Simulation summary

| crystal | symmetry | case | functional | remark | result |
|---|---|---|---|---|---|
| β-germanium nitride | P6_3/m | Ge(i)^{0}, 28-atom host supercell | DFT-PBEsol | doubtful | M_tot per cell 0.389 μ_B; largest local magnetic moment (spin contribution) 0.079 μ_B |
| Hf5Sc(10-10) surface | P-62m | 9.5 Å thick | SevenNet-l3i5 (machine-learned potential) | - | surface energy per unit area 1.43 J m⁻² |
| BiSbSeTe2 | Pm | nanosheet, 1-layer slab | HSE06@PBE | - | computed bandgap 0.93 eV |
| Co2CaAs2 | I4/mmm | - | DFT (r2SCAN) | doubtful: it includes the strain energy of another functional's geometry | enthalpy of formation -0.63 eV atom⁻¹ |
| Ga8Te3Se3S2 | Pm | - | PBE+D3(BJ) | - | electron effective mass 0.12 m_0 |
| HfTiCrN3(010) surface | Imm2 | 6.5 Å thick | DFT-PBEsol | - | E_vac − EF 3.06 eV |
| SiGe3P4Br4 | C2 | - | DFT-PBE | doubtful: it includes the strain energy of another functional's geometry | enthalpy of formation 0.02 eV atom⁻¹ |
| NaCaHSiO4 | P21 | - | DFT-PBEsol | - | mean nearest-neighbour (NN) distance of sodium for a coordination number of 6 2.416 Å |